Simulation summary

Ca2La4Co3Ni [Cm]
functional: DFT (r2SCAN)
average distance from Ni to its 9 nearest neighbors: 2.920 Å
average distance from Co to its 9 nearest neighbors: 2.899 Å